Computed values

Formula  Symmetry  Functional  Result
Ca2Ru2Ge2C  C2/m  r2SCAN meta-GGA  absolute value of the nuclear quadrupole coupling constant of ruthenium 23.9 MHz; frequency of the uppermost Ru NQR line 6.80 MHz; Ge-site Vzz 10.1 ×10²¹ V/m²; Ge-site field-gradient asymmetry parameter 0.63; absolute value of the nuclear quadrupole coupling constant of germanium 47.9 MHz; frequency of the uppermost Ge NQR line 7.72 MHz
CoInSn2Te  P4/mmm  r2SCAN+rVV10  absolute value of the nuclear quadrupole coupling constant of indium 693 MHz; frequency of the uppermost In NQR line 115 MHz; Sn-site Vzz -53.6 ×10²¹ V/m²; Sn-site field-gradient asymmetry parameter 0.06; Te-site Vzz 9.72 ×10²¹ V/m²; Te-site field-gradient asymmetry parameter 0.00
SrMnAgP  P4/nmm  r2SCAN meta-GGA  absolute value of the nuclear quadrupole coupling constant of manganese 14.3 MHz; frequency of the uppermost Mn NQR line 4.30 MHz; Ag-site Vzz 12.1 ×10²¹ V/m²; Ag-site field-gradient asymmetry parameter 0.00; P-site Vzz -0.61 ×10²¹ V/m²; P-site field-gradient asymmetry parameter 0.00
GdVOSe2  C2/m  r2SCAN meta-GGA  absolute value of the nuclear quadrupole coupling constant of oxygen 1.35 MHz; frequency of the uppermost O NQR line 0.384 MHz
Be2(BO3)I  R-3c  r2SCAN meta-GGA  absolute value of the nuclear quadrupole coupling constant of boron 2.53 MHz; frequency of the uppermost B NQR line 1.27 MHz; O-site Vzz 6.31 ×10²¹ V/m²; O-site field-gradient asymmetry parameter 0.77; absolute value of the nuclear quadrupole coupling constant of oxygen 3.90 MHz; frequency of the uppermost O NQR line 1.07 MHz
C6H24B2CrN2  C2/c  r2SCAN+rVV10  absolute value of the nuclear quadrupole coupling constant of chromium 7.03 MHz; frequency of the uppermost Cr NQR line 3.69 MHz; B-site Vzz -0.81 ×10²¹ V/m²; B-site field-gradient asymmetry parameter 0.71; absolute value of the nuclear quadrupole coupling constant of boron 0.791 MHz; frequency of the uppermost B NQR line 0.428 MHz
Ba2CaAu2  P4/mbm  r2SCAN meta-GGA  absolute value of the nuclear quadrupole coupling constant of calcium 1.08 MHz; frequency of the uppermost Ca NQR line 0.232 MHz
C17H13ClN4O  P-1  r2SCAN+rVV10  absolute value of the nuclear quadrupole coupling constant of chlorine 69.0 MHz; frequency of the uppermost Cl NQR line 34.6 MHz